Calculated properties

boron nitride (BN), primary knock-on nitrogen atom, hexagonal BN structure, bonded to 3 B, 192-atom cell at 0 K, at r2SCAN+rVV10's lattice, kicked about 3° off [10-10], 57° from pointing at a bonded neighbour, on a line that passes 0.1 Å from the B atom 2.9 Å ahead
functional: r2SCAN molecular dynamics
farthest excursion of the struck atom (after a recoil of 11.9 eV): 0.94 Å
farthest excursion of the struck atom (after a recoil of 14.3 eV): 1.06 Å
farthest excursion of the struck atom (after a recoil of 17.2 eV): 1.20 Å
farthest excursion of the struck atom (after a recoil of 20.6 eV): 1.35 Å
farthest excursion of the struck atom (after a recoil of 24.8 eV): 1.52 Å
farthest excursion of the struck atom (after a recoil of 29.7 eV): 1.75 Å